DFT results

AsF6Li (R-3m, no. 166)
functional: r2SCAN
volume: 14.7 Å³/atom

Cs2F5Sb (Cmcm, no. 63)
functional: r2SCAN+rVV10
volume: 20.4 Å³/atom

Al4Lu3Pd2 (P-62m, no. 189)
functional: r2SCAN
volume: 19.3 Å³/atom

Be2H5K (C2, no. 5)
functional: HSE06
volume: 11.2 Å³/atom